According to r2SCAN+U, CoVAsO₆ (P3̄1c) has a max. atomic-sphere spin moment ms of 2.65 μB, an average spin splitting in the highest 1 eV of occupied states of 0.023 eV, an average spin splitting within 1 eV above the conduction band minimum of 0.012 eV and an altermagnetic stabilisation energy, min E_other − min EAM of 1.9 meV per magnetic atom.
According to DFT (r2SCAN), Ti₂PtIn (P4/mmm) has a max. atomic-sphere spin moment ms of 0.75 μB and an altermagnetic stabilisation energy, min E_other − min EAM of -96 meV per magnetic atom.